Calculated properties

DFT (r2SCAN) gives a neutral vacancy on the Hf sublattice (VHf) in tetragonal Hf₂TiPt₉ [P4/mmm, no. 123] (48-atom simulation cell) an avg. 1NN radial relaxation around the defect (+ outward, − inward) of -0.018 Å and a largest displacement of a host atom of 0.092 Å.
r2SCAN+D3(BJ) predicts that orthorhombic Mg₂Zn₃SSe₄ [Imm2, no. 44] has an electron band mass of 0.18 m₀.
hybrid DFT (HSE06) predicts that the (110) facet of tetragonal HfTiMoNi [P4mm, no. 99] (film thickness 4.5 Å) has a vacuum work function of 4.2 eV.
r2SCAN+D3(BJ)-ATM predicts that the (010) surface of Ag2GeTe3 [Cmc21] (3.8 Å film) has an E_vac − E_CBM of 3.9 eV.
DFT (PBEsol) predicts that neutral antisite P on the Fe sublattice (PFe) (11-fold site) in hexagonal ZrFe₆P₄ [P-6m2, no. 187] (33-atom simulation cell) has a density of states within about 0.4 eV of the Fermi energy of 0.597 states/eV per atom.
As measured, bulk CoFe (phase not stated) has a band gap of 0 eV (metallic, no gap). DFT (PBEsol) predicts that the (110) facet of cubic CoFe [Pm-3m, no. 221] (film thickness 9.9 Å) has a calculated bandgap energy of 0.0 eV.
hybrid DFT (HSE06) gives Ge-site Al (AlGe) (site 4 of 8) in monoclinic SnGe₈C [Cm, no. 8] (1/24 substitution) a density of states within about 0.4 eV of the Fermi energy of 0.090 states/eV per atom.
hybrid DFT (HSE06) gives N-site As (AsN) (site 8 of 8) in monoclinic ScIn₃Ga₄N₈ [Pm, no. 6] (1/16 substitution) (remark: doubtful: it includes the strain energy of another functional's geometry) a substitutional energy of 1.2 eV.
hybrid DFT (HSE06) predicts that a neutral vacancy on the Ir sublattice (VIr) (site 1 of 3) in monoclinic YIr₃ [C2/m, no. 12] (supercell size: 36 atoms, chemical potential limit: Y-rich) (remark: doubtful: it includes the strain energy of another functional's geometry) has an E_form of 1.1 eV.
PET-OMat-S (machine-learned potential) predicts that rhombohedral YScSe₂ [R3m, no. 160] has an elastic constant C44 of 59.01 GPa, a Poisson's ratio (Voigt–Reuss–Hill average) of 0.267, a polycrystalline longitudinal sound velocity of 5.002 km s⁻¹, an isotropic aggregate VS of 2.822 km s⁻¹ and a θD^el of 331.3 K.
DFT (r2SCAN) predicts that hexagonal FeCo₆P₄ [P-6m2, no. 187] (remark: not the ground state) has a cell length a of 6.490 Å and a c lattice constant of 3.282 Å.
optPBE-vdW gives orthorhombic BaBi₂O₆ [Fddd, no. 70] (remark: doubtful: it includes the strain energy of another functional's geometry) a heat of formation of -1.5 eV per atom.
rVV10 predicts that an atomically thin sheet of trigonal NiSe₂ [P-3m1, no. 164] (5-layer) has a density of states within about 0.2 eV of the Fermi energy of 0.490 states/eV per atom.
HSE12 gives a neutral vacancy on the Cu sublattice (VCu) in orthorhombic Cu₂In [Cmcm, no. 63] (36-atom simulation cell) a density of states within about 0.4 eV of the Fermi energy of 0.211 states/eV per atom.
SCAN gives I-site Br (BrI) (site 2 of 2) in a sheet of Bi₂STeI₂ (1/12 substitution) (remark: doubtful: it includes the strain energy of another functional's geometry) a substitutional energy of -0.3 eV.
DFT (r2SCAN) predicts that Lu-site Y (YLu) in cubic LiLuNiSn [F-43m, no. 216] (1/8 substitution) has a cell length a of 6.433 Å, an avg. dopant–NN distance (8 neighbors) of 2.811 Å and a lattice volume change on a per-atom basis of 0.639 %.